We ran DFT (r2SCAN) on cubic LaYInCd [F4̄3m, cubic] and found that its formation energy from the elements is -0.52 eV atom⁻¹.

We ran rSCAN on Pb4Te2Br3Cl [Cm] and found that its direction-averaged hole mass mh (harmonic mean) is 0.763 m₀.